According to EAM (force field), TaTiWMo in Pmmn (-1.5% uniaxial strain along [100]) has an energy relative to the unstrained cell of 2.414 meV/atom and a uniaxial stress, positive in tension of -3.079 GPa.
According to PBE, tetragonal FeGa₃ in #136 ((001) in-plane biaxial strain of -1.5%) has an energy relative to the unstrained cell of 4.650 meV/atom and a mean in-plane stress, positive in tension of -2.970 GPa.
According to LDA, hexagonal SnSSe in #186 ((0001) in-plane biaxial strain of +0.8%) has an energy relative to the unstrained cell of 1.256 meV/atom and a mean in-plane stress, positive in tension of 1.084 GPa.
According to PBEsol, TaNbO5 in P21/m (+1.5% shear strain between [001] and [010]) has an energy relative to the unstrained cell of 0.199 meV/atom and a shear stress of 0.302 GPa.
According to PBEsol, a two-dimensional crystal of W₃S₄Se₂ (under an in-plane biaxial strain of +4.5%) has an energy relative to the unstrained cell of 57.92 meV/atom and a mean in-plane stress, positive in tension of 6.580 N/m.
According to CHGNet 0.3.0 (machine-learned potential), KCuZrS3 in Cmcm (+2% biaxial strain in the (100) plane) has an energy relative to the unstrained cell of 3.363 meV/atom and a mean in-plane stress, positive in tension of 1.133 GPa.
According to MACE-MPA-0 (machine-learned potential), orthorhombic ordered Ba₀.₅Sr₀.₅ZrO₃ in #38 ((100) in-plane biaxial strain of +0.8%) has an energy relative to the unstrained cell of 1.773 meV/atom and a mean in-plane stress, positive in tension of 2.284 GPa.
According to MACE-MPA-0 (machine-learned potential), orthorhombic Mn₂Fe₃Pt₄Ni₃ in #38 (+1.5% [001] uniaxial strain) has an energy relative to the unstrained cell of 2.101 meV/atom and a uniaxial stress, positive in tension of 3.239 GPa.
At the rigid-ion Morse (force field) level, tetragonal Ca₂TiSiO₆ in #123 (uniaxially strained by +1% along [110], zero transverse strain) shows an energy relative to the unstrained cell of 1.180 meV/atom and a uniaxial stress, positive in tension of 3.548 GPa.
According to MACE-MPA-0 (machine-learned potential), trigonal ordered ZnS₀.₅Se₀.₅ in #156 ((0001) in-plane biaxial strain of +2.25%) has an energy relative to the unstrained cell of 8.582 meV/atom and a mean in-plane stress, positive in tension of 2.670 GPa.
According to Stillinger-Weber (force field), Cd2Hg3Se2Te3 in Imm2 (-1.5% biaxial strain in the (001) plane) has an energy relative to the unstrained cell of 2.662 meV/atom and a mean in-plane stress, positive in tension of -0.898 GPa.
According to PET-OMAD-S (machine-learned potential), cubic SrTiO₃ (+3% equibiaxial strain in (001), other strain components zero) has an energy relative to the unstrained cell of 25.67 meV/atom and a mean in-plane stress, positive in tension of 10.84 GPa.